DFT results

MoCo (R-3m) | PET-OMat-S (machine-learned potential) (remark: not the ground state) | enthalpy of formation 0.3 eV atom⁻¹
Y₂PdCdSn₄ (P4/mmm) | TPSS (remark: doubtful: it includes the strain energy of another functional's geometry) | enthalpy of formation -0.6 eV atom⁻¹
La₃MnAl₂O₉ (P4/mmm) | PBEsol (remark: doubtful: it includes the strain energy of another functional's geometry) | enthalpy of formation -3.3 eV atom⁻¹
RhPtCu₆ (P-6m2) | r2SCAN+rVV10 (remark: doubtful: it includes the strain energy of another functional's geometry) | enthalpy of formation 0.0 eV atom⁻¹
In₃As₂Sb (I-4m2) | r2SCAN | enthalpy of formation -0.3 eV atom⁻¹
ScGaN₂ (Fd-3m) | LAK (remark: doubtful: it includes the strain energy of another functional's geometry) | enthalpy of formation -1.1 eV atom⁻¹
Au₄PbSnP₄ (Amm2) | PET-OMat-S (machine-learned potential) | enthalpy of formation -0.2 eV atom⁻¹
GeC₂O₆ (C2) | PBE | enthalpy of formation -1.1 eV atom⁻¹
Nb2FeGe4 (Cmcm) | PBE | enthalpy of formation -0.2 eV atom⁻¹
AlBNP (P-6m2) | r2SCAN+D3(BJ) | enthalpy of formation -0.6 eV atom⁻¹
InGaAl₂O₆ (Cm) | MACE-MPA-0 (machine-learned potential) | enthalpy of formation -2.5 eV atom⁻¹
Sr₂ZrGeO₆ (Amm2) | PBEsol | enthalpy of formation -2.8 eV atom⁻¹
LiInI4 (R-3m) | PBE+D3(BJ) | enthalpy of formation -0.9 eV atom⁻¹
Li₂ZnGe (Cmcm) | SevenNet-0 (machine-learned potential) | enthalpy of formation -0.3 eV atom⁻¹
CdCu₃S₄ (Amm2) | PBE (remark: doubtful: it includes the strain energy of another functional's geometry) | enthalpy of formation -0.2 eV atom⁻¹
Hf₂ZrTiO₈ (Pmm2) | PBE | enthalpy of formation -3.3 eV atom⁻¹
Ta₂W₃N₅ (Cm) | MACE-MPA-0 (machine-learned potential) | enthalpy of formation -0.6 eV atom⁻¹
TiZrSi₂O₈ (I-4m2) | PBE | enthalpy of formation -2.9 eV atom⁻¹
PbRu₃O₈ (Cmmm) | PBE | enthalpy of formation -0.9 eV atom⁻¹
Mg3ZnSe4 (C2/m) | MACE-MPA-0 (machine-learned potential) | enthalpy of formation -1.0 eV atom⁻¹
PrTiO2S (P4/mmm) | PBE (remark: not the ground state) | enthalpy of formation -2.5 eV atom⁻¹
Ga₂AlNAs₂ (Imm2) | MACE-MPA-0 (machine-learned potential) | enthalpy of formation -0.4 eV atom⁻¹
MgCuO₂ (P4mm) | rev-vdW-DF2 | enthalpy of formation -1.6 eV atom⁻¹
CoFe₇B₄ (Cmm2) | PET-OMat-S (machine-learned potential) | enthalpy of formation -0.3 eV atom⁻¹